Calculations on an isolated neutral Fe–Y atom pair (lowest electronic state found, relative to the separate atoms) with scalar-relativistic LDA (remark: not checked against measurements) yield an interaction energy (0.25 Å apart) of 10334.6 eV, an interaction energy (0.3 Å apart) of 6822.0 eV, an interaction energy (0.35 Å apart) of 4522.2 eV, an interaction energy (0.4 Å apart) of 3129.5 eV, an interaction energy (0.45 Å apart) of 2245.3 eV and an interaction energy (0.5 Å apart) of 1639.6 eV. Calculations on an isolated neutral Ca–Tl atom pair (lowest electronic state found, relative to the separate atoms) with scalar-relativistic Hartree-Fock (remark: not checked against measurements) yield an interaction energy (0.7 Å apart) of 742.5 eV, an interaction energy (0.8 Å apart) of 449.7 eV and an interaction energy (0.9 Å apart) of 284.6 eV. With scalar-relativistic ωB97M-V, we obtain for an isolated neutral Ni–Br atom pair (lowest electronic state found, relative to the separate atoms) (remark: not checked against measurements) an interaction energy (2 Å apart) of -3.105 eV. With scalar-relativistic PBE0, we obtain for an isolated pair of neutral Mg and Cu atoms (lowest electronic state found, relative to the separate atoms) (remark: not checked against measurements) an interaction energy (1.6 Å apart) of 3.792 eV, an interaction energy (1.8 Å apart) of 1.156 eV, an interaction energy (2 Å apart) of -0.125 eV and an interaction energy (2.2 Å apart) of -0.692 eV. Calculations on an isolated neutral Li–Bi atom pair (lowest electronic state found, relative to the separate atoms) with scalar-relativistic PBE0 (remark: not checked against measurements; lacks spin-orbit coupling, which matters here) yield an interaction energy (0.7 Å apart) of 163.1 eV, an interaction energy (0.8 Å apart) of 103.0 eV, an interaction energy (0.9 Å apart) of 65.95 eV, an interaction energy (1 Å apart) of 43.11 eV, an interaction energy (1.1 Å apart) of 28.79 eV and an interaction energy (1.2 Å apart) of 19.60 eV. With scalar-relativistic PBE0, we obtain for an isolated neutral F–I atom pair (lowest electronic state found, relative to the separate atoms) (remark: not checked against measurements) an interaction energy (0.5 Å apart) of 934.3 eV, an interaction energy (0.6 Å apart) of 531.7 eV, an interaction energy (0.7 Å apart) of 323.4 eV, an interaction energy (0.8 Å apart) of 203.0 eV, an interaction energy (0.9 Å apart) of 125.2 eV and an interaction energy (1 Å apart) of 74.68 eV. With scalar-relativistic r2SCAN, we obtain for an isolated neutral In–Ir atom pair (lowest electronic state found, relative to the separate atoms) (remark: not checked against measurements; lacks spin-orbit coupling, which matters here) an interaction energy (1.8 Å apart) of 6.241 eV, an interaction energy (2 Å apart) of 0.248 eV, an interaction energy (2.2 Å apart) of -2.008 eV and an interaction energy (2.4 Å apart) of -2.862 eV. With scalar-relativistic CCSD(T), we obtain for an isolated neutral Ni–W atom pair (lowest electronic state found, relative to the separate atoms) (remark: not checked against measurements; lacks spin-orbit coupling, which matters here) an interaction energy (1.3 Å apart) of 27.35 eV, an interaction energy (1.4 Å apart) of 15.56 eV, an interaction energy (1.5 Å apart) of 8.516 eV and an interaction energy (1.8 Å apart) of 0.429 eV.